Sn2CdZnSe4 (tin cadmium zinc selenide) (space group #121) by PET-OMat-S (machine-learned potential) => min. optical phonon freq. at Γ (imag. as negative) 33.25 cm-1
Sr2PtH4 (space group I4/mmm) by SevenNet-l3i5+D3(BJ) (machine-learned potential) => min. optical phonon freq. at Γ (imag. as negative) 79.24 cm-1
Ag2ZnGeS2Se2 (space group Fmm2) by SevenNet-l3i5 (machine-learned potential) => min. optical phonon freq. at Γ (imag. as negative) 39.49 cm-1
Bi4 Sb1 Sc5 (space group #71) by PET-OMat-S (machine-learned potential) => min. optical phonon freq. at Γ (imag. as negative) 39.60 cm-1